| compound | space group | system | theory | shortest V–V distance [Å] |
|---|---|---|---|---|
| N9Ta16V2 | No. 12 | middle dopant–dopant configuration | DFT (r2SCAN) | 4.218 |